Simulation summary

We ran r2SCAN meta-GGA on orthorhombic Y₆Pd₂Al intermetallic (Immm, No. 71) and found that its mean net atomic charge of Y from Bader analysis is 1.15 e, its mean net atomic charge of Pd from Bader analysis is -2.25 e and its mean net atomic charge of Al from Bader analysis is -2.37 e. When Ti3AlO (Cmcm) is calculated with r2SCAN meta-GGA, the PDOS(EF) of titanium 3d orbitals per eV per atom of Ti is 0.82, the PDOS(EF) of aluminum 3p orbitals per eV per atom of Al is 0.16 and the PDOS(EF) of oxygen 2p orbitals per eV per atom of O is 0.039. When AsTe3 (Cmmm) is calculated with r²SCAN+rVV10, the second-order elastic constant C44 is 30.6 GPa, the second-order elastic constant C55 is 4.8 GPa and the second-order elastic constant C66 is 8.5 GPa. When monoclinic CoSn₃(PO₄)₄ (Pm, No. 6) is calculated with r²SCAN+U, the hole mass along the b-axis is 0.75 m_e and the valence-band hole effective mass at an angle of 3° to a is 5.5 m_e.